| Compound | Symmetry | Case | experiment | Method | Result |
|---|---|---|---|---|---|
| Cd2RhMn | Fm-3m, No. 225 | pressurized to 6 GPa | - | DFT-PBE | lattice parameter a 6.394 Å; density 9.724 g/cm³; mean nearest-neighbour (NN) spacing 2.769 Å; shortest Cd nearest-neighbour distance 2.769 Å; maximum first-shell Cd–neighbour separation r_max 2.769 Å; relative change in volume ΔV/V0 -4.918 % |
| CsH2SbO4 | P21, No. 4 | under biaxial strain of -2.25% in the (001) plane | - | DFT-PBE | lattice parameter a 5.046 Å; unit-cell edge length b 6.865 Å; c-axis lattice parameter 8.632 Å; density 3.664 g/cm³; mean nearest-neighbour (NN) spacing 1.518 Å; shortest Sb nearest-neighbour distance 1.881 Å |
| Cs3Rb | Fm-3m | -1% biaxial strain in the (111) plane | - | DFT-PBEsol | lattice parameter a 11.70 Å; density 2.010 g/cm³; mean nearest-neighbour (NN) spacing 5.048 Å; shortest Cs nearest-neighbour distance 5.047 Å; maximum first-shell Cs–neighbour separation r_max 5.115 Å; relative change in the (111) interplanar spacing 0.396 % |
| MgZr2O5 | Cmcm | +1.5% biaxial strain in the (001) plane | - | DFT-PBEsol | lattice parameter a 4.024 Å; unit-cell edge length b 10.51 Å; c-axis lattice parameter 10.32 Å; density 4.363 g/cm³; mean nearest-neighbour (NN) spacing 2.041 Å; shortest Mg nearest-neighbour distance 2.023 Å |
| MoNb2Ta2C5 | R-3m, No. 166 | under biaxial strain of +3% in the (0001) plane | - | DFT-PBE | lattice parameter a 3.246 Å; c-axis lattice parameter 37.74 Å; density 10.18 g/cm³; mean nearest-neighbour (NN) spacing 2.252 Å; shortest Mo nearest-neighbour distance 2.231 Å; maximum first-shell Mo–neighbour separation r_max 2.231 Å |
| C14 Fe2Hf | - | - | a = 4.978, c = 8.137 Å (MgZn2 type (C14)) | DFT-PBE | lattice parameter a 4.939 Å; c-axis lattice parameter 8.021 Å; density 11.37 g/cm³; mean nearest-neighbour (NN) spacing 2.592 Å; shortest Fe nearest-neighbour distance 2.446 Å; maximum first-shell Fe–neighbour separation r_max 2.493 Å |
| Al2GaInO6 | R3, No. 146 | pressurized to 6 GPa | - | DFT-PBE | lattice parameter a 5.038 Å; c-axis lattice parameter 13.41 Å; density 5.653 g/cm³; mean nearest-neighbour (NN) spacing 1.922 Å; shortest Ga nearest-neighbour distance 1.924 Å; maximum first-shell Ga–neighbour separation r_max 2.101 Å |
| Fe4STe3 | Pmm2, No. 25 | - | - | DFT-PBEsol | lattice parameter a 3.581 Å; unit-cell edge length b 7.230 Å; c-axis lattice parameter 6.202 Å; density 6.600 g/cm³; mean nearest-neighbour (NN) spacing 2.344 Å; shortest Te nearest-neighbour distance 2.482 Å |
| Ag2CuTeS3Cl | Cm, No. 8 | - | - | DFT-PBE | lattice parameter a 8.754 Å; unit-cell edge length b 7.500 Å; c-axis lattice parameter 5.855 Å; density 4.679 g/cm³; mean nearest-neighbour (NN) spacing 2.388 Å; conventional-cell β 96.09 degrees |
| MoWN2 | C2/m, No. 12 | +1.6% uniaxial strain parallel to [010] | - | DFT-PBEsol | lattice parameter a 12.36 Å; unit-cell edge length b 2.875 Å; c-axis lattice parameter 7.491 Å; density 12.82 g/cm³; mean nearest-neighbour (NN) spacing 2.161 Å; shortest W nearest-neighbour distance 2.155 Å |
| Ge2SSe | P21/m | +1.5% uniaxial strain along [010] | - | rev-vdW-DF2 | lattice parameter a 4.294 Å; unit-cell edge length b 3.845 Å; c-axis lattice parameter 10.77 Å; density 4.790 g/cm³; mean nearest-neighbour (NN) spacing 2.496 Å; shortest Se nearest-neighbour distance 2.590 Å |
| CoTl2F5 | Cmcm, No. 63 | - | - | PBE+U | lattice parameter a 8.558 Å; unit-cell edge length b 9.346 Å; c-axis lattice parameter 7.933 Å |